formula & space group & case & functional & remark & result \\
\hline
Ti$_{5}$GeSi$_{2}$ & Ama2 & manganese-on-titanium substitution (Mn$_\text{Ti}$) (site 4 of 5), site fraction 1/20 & GGA-PBEsol & - & lattice constant a 5.093 Å; lattice constant b 7.463 Å; lattice constant c 12.73 Å; mean distance from the doped site to its 15 nearest neighbours 2.951 Å; change in volume per atom -0.779 % \\
Ni$_{7}$B$_{3}$ & P6$_{3}$mc & neutral boron-on-nickel antisite defect (B$_\text{Ni}$) (site 2 of 3), in the nickel-rich limit, using a cell of 40 atoms & r2SCAN meta-GGA & - & formation energy 2.85 eV \\
Y$_{5}$NiAu$_{4}$ & P4/mmm & - & SevenNet-l3i5 (machine-learned potential) & - & lowest optical phonon at the zone centre (negative if imaginary) 12.10 cm⁻¹ \\
Zr$_{6}$Sc$_{2}$Si & Immm & - & r2SCAN meta-GGA & - & density of states within about 0.4 eV of the Fermi level 1.084 states/eV per atom; energy of mixing from Sc8Si and Zr8Si in the I4/mmm structure -5.139 meV/atom \\
Ca$_{2}$YAu$_{2}$AgIn$_{3}$ & Amm2 & (010)-oriented surface, 20.3 Å thick layer & DFT-LDA & - & work function 3.39 eV \\
LuVO$_{3}$ perovskite & - & (100)-oriented surface, 5.5 Å thick layer & HSE06 hybrid DFT & - & ionization potential 4.95 eV \\
PdNb$_{2}$TeSe$_{5}$ & Cm & - & r²SCAN+rVV10 & - & density of states within about 0.4 eV of the Fermi level 0.184 states/eV per atom; energy of mixing from PdNb2Se6 and PdNb2Te6 in the C2/m structure -4.472 meV/atom \\
ordered CdS$_{0.2}$Se$_{0.2}$Te$_{0.6}$ & R3m & - & Stillinger-Weber (force field) & - & bulk modulus 48 GPa \\
Au3Ag5In4 & P3m1 & neutral Ag-on-In antisite (site 2 of 4), 48-atom cell, from the pure elements & r²SCAN+D3(BJ)-ATM & - & formation energy -0.10 eV \\
Fe$_{2}$Ir$_{5}$Ni$_{2}$ & - & thin film exposing the (001) face, thickness t ≈ 11 Å (ordered-cell indices), Ru substitution at the outermost Fe sites & rev-vdW-DF2 & - & net magnetic moment 0.21 μB per atom \\
Au$_{4}$Ag & I4/mmm & magnesium-on-silver substitution (Mg$_\text{Ag}$), site fraction 1/5 & r2SCAN meta-GGA & doubtful: the k-mesh, or the interpolation on it, may be too coarse & lattice constant a 2.910 Å; lattice constant c 20.61 Å \\
RbScGeBr$_{6}$ & P312 & - & r2SCAN meta-GGA & doubtful & mean electron effective mass 7.96 electron masses \\